Crystal	Symmetry	Case	Functional	Result
HgBeTe2	#122	carriers: holes	PBEsol, with HSE06's band energies	hole mobility from full matrix elements, along the best axis 130 cm²/(V s); hole mobility in the basal plane, where the crystal is tetragonal, trigonal or hexagonal 130 cm²/(V s); hole mobility along c, where the crystal is tetragonal, trigonal or hexagonal 130 cm²/(V s); weighted hole mobility, the mobility times the density-of-states mass to the power 3/2 59 cm²/(V s); momentum relaxation time of holes 35 fs; size of the Seebeck coefficient with 10¹⁸ holes per cm³, by that model 430 μV/K
wurtzite Ge0.5Si0.5	-	carriers: holes	PBEsol, with HSE06's band energies	hole mobility from full matrix elements, along the best axis 5700 cm²/(V s); hole mobility in the basal plane, where the crystal is tetragonal, trigonal or hexagonal 5700 cm²/(V s); hole mobility along c, where the crystal is tetragonal, trigonal or hexagonal 1900 cm²/(V s); weighted hole mobility, the mobility times the density-of-states mass to the power 3/2 650 cm²/(V s); momentum relaxation time of holes 840 fs; size of the Seebeck coefficient with 10¹⁸ holes per cm³, by that model 250 μV/K
TmAgPo2	#164	carriers: holes	PBEsol, with HSE06's band energies	hole mobility from full matrix elements, along the best axis 250 cm²/(V s); hole mobility in the basal plane, where the crystal is tetragonal, trigonal or hexagonal 250 cm²/(V s); hole mobility along c, where the crystal is tetragonal, trigonal or hexagonal 110 cm²/(V s); weighted hole mobility, the mobility times the density-of-states mass to the power 3/2 89 cm²/(V s); momentum relaxation time of holes 31 fs; size of the Seebeck coefficient with 10¹⁸ holes per cm³, by that model 420 μV/K
LiNbTcBi	#216	carriers: holes	PBEsol, with HSE06's band energies	hole mobility from full matrix elements, along the best axis 250 cm²/(V s); weighted hole mobility, the mobility times the density-of-states mass to the power 3/2 310 cm²/(V s); momentum relaxation time of holes 67 fs; size of the Seebeck coefficient with 10¹⁸ holes per cm³, by that model 480 μV/K; acoustic phonons' share of the holes' resistance, to the nearest 5% 25 %; holes' density-of-states mass on HSE06's bands 1.15 mₑ
WBSe2S	#156	carriers: holes	PBEsol, with HSE06's band energies	hole mobility from full matrix elements, along the best axis 560 cm²/(V s); hole mobility in the basal plane 560 cm²/(V s); hole mobility along c, where the crystal is tetragonal, trigonal or hexagonal 290 cm²/(V s); weighted hole mobility, the mobility times the density-of-states mass to the power 3/2 210 cm²/(V s); momentum relaxation time of holes 160 fs; size of the Seebeck coefficient with 10¹⁸ holes per cm³, by that model 360 μV/K